Simulation summary

crystal; space group; method; result
La₄Ni₂In₃; P2/m; r2SCAN meta-GGA; "Ni-site Vzz -8.23 ×10²¹ V/m²; EFG asymmetry (Ni) 0.62; Ni quadrupolar coupling constant CQ (absolute value) 32.2 MHz; highest nuclear quadrupole resonance frequency of nickel 17.1 MHz"
CaYCu₂Si₄; Amm2; r2SCAN meta-GGA; "Ca-site Vzz 1.03 ×10²¹ V/m²; EFG asymmetry (Ca) 0.92; Ca quadrupolar coupling constant CQ (absolute value) 1.01 MHz; highest nuclear quadrupole resonance frequency of calcium 0.198 MHz; Y-site Vzz -3.15 ×10²¹ V/m²; EFG asymmetry (Y) 0.95"
CuCr₂O₆; P1̄; r²SCAN+U; "Cu-site Vzz -11.8 ×10²¹ V/m²; EFG asymmetry (Cu) 0.65; Cu quadrupolar coupling constant CQ (absolute value) 63.0 MHz; highest nuclear quadrupole resonance frequency of copper 33.6 MHz; Cr-site Vzz -6.24 ×10²¹ V/m²; EFG asymmetry (Cr) 0.95"
WCoNi₂; I4̄m2; r2SCAN meta-GGA; "W-site Vzz 3.26 ×10²¹ V/m²; EFG asymmetry (W) 0.00; Co-site Vzz -1.79 ×10²¹ V/m²; EFG asymmetry (Co) 0.00; Co quadrupolar coupling constant CQ (absolute value) 18.1 MHz; highest nuclear quadrupole resonance frequency of cobalt 3.89 MHz"